DFT results

1. Nb, (111)-oriented film, ~11 Å thick, outermost Nb replaced by W: LDA work function 5.20 eV
2. MnAsSe₄, neutral Se on the As site (SeAs) in a sheet, cell size N_atoms = 36: PBEsol work function 5.29 eV
3. trigonal CaAu₂AgAl₂(11-20) surface (space group P-3m1), slab thickness = 11.1 Å: rMS-RPBEl work function 4.08 eV
4. tetragonal Sc₄Rh₃Cu(110) surface (space group P4/mmm), slab thickness = 6.7 Å: HSE06 work function 3.87 eV
5. cubic PdAgZn₂(110) surface (space group Fm-3m), slab thickness = 6.5 Å: HSE06 work function 4.51 eV
6. tetragonal Zr₅RhZn₄(110) surface (space group P4/mmm), slab thickness = 4.7 Å: HSE06 work function 3.90 eV
7. hexagonal MnAl₆Si₂(10-10) surface (space group P-62m), slab thickness = 17.7 Å: LDA work function 3.91 eV
8. TiGeO4, (100) film, about 9 Å thick (on the ordered crystal's own axes), with Nb for the outermost Ti: r²SCAN (remark: doubtful) work function 4.45 eV
9. orthorhombic Ti₂NbVO₈(100) surface (space group Imm2), slab thickness = 9.8 Å: LDA work function 5.00 eV
10. triclinic AgP₂F₁₂ (space group P-1), 2D sheet, 2-layer-thick film: vdW-DF-cx work function 9.59 eV
11. monoclinic WAs₂(010) surface (space group C2/m), slab thickness = 9.9 Å: TASK work function 4.61 eV
12. YPdBC, (100)-oriented film, around 9 Å in thickness, indices relative to the ordered structure's axes, outermost Pd exchanged for Pt: PBEsol work function 3.97 eV
13. hexagonal SrRhAs(11-20) surface (space group P6₃/mmc), slab thickness = 4.2 Å: LDA work function 3.13 eV
14. Ba₃Sr, (001)-oriented film, t_film ≈ 14 Å, surface ∥ parent {110}_cubic, outermost Ba → Ca: HSE06 (remark: doubtful: this k-mesh is coarse for a metal) work function 2.48 eV
15. LaYAgAl (space group F-43m), (110) surface, 7.8 Å film: MS-PBEl (remark: doubtful: the cell's symmetry or starting geometry may have kept it from a lower structure) work function 3.23 eV
16. tetragonal Ir₈Pd(110) surface (space group I4/mmm), slab thickness = 11.5 Å: r²SCAN work function 5.64 eV
17. tetragonal HfTi₂Al₄(101) surface (space group I4/mmm), slab thickness = 8.3 Å: HISS work function 4.46 eV
18. MgCu5 (space group C2/m), (100) surface, 11.6 Å film: HSEsol work function 4.25 eV
19. orthorhombic TiPtSi₂(100) surface (space group Pmn2₁), slab thickness = 6.0 Å: WC work function 4.62 eV
20. Pt6Ni5Zn (space group Immm), (001) surface, 11.4 Å film: r²SCAN (remark: doubtful) work function 5.18 eV
21. monoclinic AuSn₄Sb₂(110) surface (space group C2/m), slab thickness = 7.9 Å: vdW-DF work function 4.41 eV
22. tetragonal AgBiSTe(100) surface (space group P4/nmm), slab thickness = 7.0 Å: PBEsol work function 4.85 eV
23. tetragonal Ti₈Zn(001) surface (space group I4/mmm), slab thickness = 5.9 Å: PBEsol work function 3.92 eV
24. tetragonal Hf₅NbRu₄(101) surface (space group P4/mmm), slab thickness = 12.6 Å: PBEsol work function 3.88 eV